{"formula": "In4TeSe2S", "sg": "P3m1, no. 156", "case": "ordered, space group P3m1, 12% unlike pairs", "xc": "PBE+D3(BJ)", "ΔE_f [eV atom⁻¹]": -0.43}
{"formula": "WSnS2Te2", "sg": "Imm2, no. 44", "case": "+0.5% (100) biaxial strain", "xc": "PET-OMat-S (machine-learned potential)", "cell volume per atom [A^3/atom]": 30.2}
{"formula": "CdZnPt2F12", "sg": "P-1, no. 2", "xc": "PET-MAD-S 1.6 (machine-learned potential)", "cell volume per atom [A^3/atom]": 12.9}
{"formula": "YCo3AlSi", "sg": "P-6m2", "xc": "PBE", "electronic DOS in a window of about ±0.4 eV centered on the Fermi energy [states/eV per atom]": 0.796, "ΔE relative to the P63/mmc configuration [meV atom⁻¹]": -6.779}
{"formula": "La2ScAlO6", "sg": "P4/mmm, no. 123", "case": "at p = 1.5 GPa", "xc": "PBEsol", "directionally averaged hole effective mass (harmonic mean) [m0]": 0.747}
{"formula": "AlScO3", "sg": "P3m1, no. 156", "xc": "PBEsol", "remark": "doubtful", "directionally averaged hole effective mass (harmonic mean) [m0]": 4.000}
{"formula": "RuNiCuAl", "sg": "P4mm", "case": "+2% uniaxial strain along [001]", "xc": "r2SCAN", "electronic DOS in a window of about ±0.2 eV centered on the Fermi energy [states/eV per atom]": 0.930, "average band velocity magnitude at E_F [10⁵ m/s]": 2.748}
{"formula": "SnGe4S5", "sg": "R3m, no. 160", "xc": "PBEsol", "ρ_calc [g/cm^3]": 4.696, "average nearest-neighbour interatomic distance [angstrom]": 2.604, "unit-cell parameter a [angstrom]": 3.807, "cell parameter along the c axis [angstrom]": 48.12, "average distance from the S site to its first coordination shell [angstrom]": 2.697}